With r²SCAN-D4/SMD//B3LYP-D4 with 12 explicit outer waters, we obtain for inner-sphere complex formation in water ([V(H2O)6]³⁺ + Cl⁻ ⇌ [VCl(H2O)5]²⁺ + H2O) (remark: the same calculation in ωB97M-V/SMD missed its lab check; the method's mean absolute error on like measurements is 1.9 log units) a log10 K_assoc at T = 25 °C of -1.2.